AFQMC on cohesion (with the RPA's size correction) gives Ca2F2S (P-3m1) an AFQMC cohesive energy of 5.14 eV per atom and a correlation share of E_coh of 24 %.

DFT-r2SCAN gives magnesium orthogermanate (Mg2GeO4) (P-3m1) a formation enthalpy of -2.50 eV per atom.

DFT-PBEsol predicts that the (021) facet of Sr-Ni-Rh compound Sr2NiRh2 (Cmce) has a work function Φ of 2.25 eV.

r2SCAN+DMFT at 600 K gives zinc titanium nitride (ZnTi6N4) (P63/mmc) (double counting: following, bands: r2scan, kelvin: 600) a minimum of the magnetic-ion character at the VBM and at the CBM (DMFT, 0 if gapless or if the gap is set by a wide band) of 0.00 %.

r2SCAN+DMFT at 600 K with a fixed double counting, paramagnetic gives Fe5Al8 (I-43m) a DMFT spectral gap in the paramagnetic state of 0.0 eV, a largest DMFT instantaneous local moment m_inst along the spin quantisation axis of 1.98 μB and a DMFT local moment m_loc on long timescales of 1.18 μB.

r2SCAN+rVV10 gives mercury cadmium zinc sulfide (Hg2CdZnS4) (I-42m) a B0 of 67 GPa.

DFT-HSE06 predicts that HInLi2O8P2 (P21) has a calculated direct band gap of 6.17 eV.

r2SCAN+rVV10 gives barium neodymium ruthenium oxide (Ba2NdRuO6) (C2/m) a volumetric mass density of 6.71 g cm⁻³ and a decomposition energy (negative if stable) of -45 meV atom⁻¹.

r2SCAN+U gives barium titanium oxide (Ba2Ti5O9) (Pmm2) a volumetric mass density of 5.49 g cm⁻³ and a decomposition energy (negative if stable) of 40 meV atom⁻¹.

DFT-r2SCAN gives ZrAl3-type MnPd3 a rigidity modulus of 55 GPa and an elastic modulus of 149 GPa.

AFQMC on cohesion (with the RPA's size correction) predicts that K2SrBe2F8 (R-3m) has an AFQMC cohesive energy of 4.94 eV per atom and a correlation share of E_coh of 23 %.

the RPA on a second structure type (on r2SCAN's orbitals) gives BrPZn2 (I-42d) a random phase approximation (RPA) energy difference, α-NaFeO2-type minus given structure of 233 meV atom⁻¹ and an abs(ΔE_RPA) relative to the alpha-NaFeO2-type phase of 233 meV atom⁻¹.

PBEsol+DMFT at 600 K gives Hf2MoO6 (P-1) a minimum of the magnetic-ion character at the VBM and at the CBM (DMFT, 0 if gapless or if the gap is set by a wide band) of 76 %.

DFT-r2SCAN predicts that Pt2CuIn (P4/mmm) has a magnetic moment per atom of 0.00 μ_B/atom.

r2SCAN+DMFT at 600 K with a fixed double counting, paramagnetic predicts that B20 rhodium silicide (P213) has a DMFT spectral gap in the paramagnetic state of 0.0 eV, a DMFT mass enhancement 1/Z of 1.07, a γ_DMFT per f.u. of 0.8 mJ/(mol K²), a DMFT local moment μ_loc (instantaneous) of 1.129 μB and a DMFT local moment m_loc on long timescales of 0.00 μB.

DFT-HSE06 predicts that ZrSnO4 (P2/c) has a calculated energy band gap of 5.25 eV.

AMSET (on r2SCAN's bands) predicts that Rb2GeS3 (C2/m) has an electron mobility (μe) of the cell's absorber of 3.7 cm²/Vs and a hole mobility μp in the solar cell of 0.9 cm²/Vs.

DFT-HSE06 predicts that copper scandium sulfide (CuSc5S8) (F-43m) has a calculated energy band gap of 2.14 eV.

DFT-r2SCAN gives the (11-20) facet of manganese cobalt gallium germanide (Mn6Co6Ga3Ge) (R-3m) a surface formation energy of 1.84 J/m2.

r2SCAN+DMFT at 600 K, paramagnetic predicts that lithium molybdenum oxide (Li4Mo3O8) (C2) has a largest DMFT instantaneous local moment m_inst along the spin quantisation axis of 1.67 μB, a largest PM-state long-lived site magnetic moment along one axis calculated with DMFT of 0.33 μB and a PM-phase electronic gap within DMFT of 0.0 eV.

DFT-r2SCAN predicts that Ba2CuO2Se (P4/mmm) has a formation enthalpy of -2.03 eV per atom.

DFT-PBEsol predicts that the (10-1) surface of ZrNb2C2 (C2/c) has a surface formation energy of 2.09 J/m2.

DFT-HSE06 gives zinc aluminum selenide (Zn3Al2Se6) (R3) a calculated direct band gap of 2.85 eV and a calculated Eg^SOC of 2.77 eV.

r2SCAN+rVV10 gives AsTe5 (Cmmm) a B0 of 51 GPa.

r2SCAN+rVV10 predicts that the (110) facet of Al2AsSb (P-4m2) has a surface formation energy of 1.03 J/m2.

DFT-r2SCAN predicts that the Ti-W compound TiW3 (Immm) has a B0 of 256 GPa.

r2SCAN+DMFT at 600 K with U = 5.9 eV and a fixed double counting, paramagnetic predicts that the Mn-Cu-Al compound MnCuAl2 (I4/mmm) (u: 5.9, double counting: fixed, bands: r2scan, kelvin: 600) has a DMFT spectral gap in the paramagnetic state of 0.0 eV, a largest PM-state long-lived site magnetic moment along one axis calculated with DMFT of 1.72 μB and a largest DMFT instantaneous local moment m_inst along the spin quantisation axis of 2.39 μB.

PET-OMat corrected by r2SCAN, by classical dynamics gives SnVO4 (I41md) (temperature: 1200) a linear thermal expansivity α averaged over 300–1200 K in molecular dynamics with a DFT-corrected ML force field of 9.4 ppm/K.

r2SCAN+rVV10 gives LiMgO4Sb (Imma) (no spin) a formation enthalpy of -2.22 eV per atom.

DFT-HSE06 gives CoSbS (Pbca) a calculated energy band gap of 1.31 eV. In experiments on it, the band gap is 0.69 eV (undoped, from high-temperature resistivity, Arrhenius fit of resistivity).

DFT-r2SCAN predicts that calcium yttrium sulfide (CaY6S8) (Fm-3m) has a magnetic moment per atom of 0.00 μ_B/atom.

r2SCANh gives Ba2Sc2O5 (Pbam) a calculated energy band gap of 3.91 eV.